PET-MAD-S 1.6 (machine-learned potential) run on GaZn2Ti2Zr2Si (C222, #21) finished: E_mix (ref. ZrTiZnGa and ZrTiZnSi, both I-4m2) = -1.451 meV per atom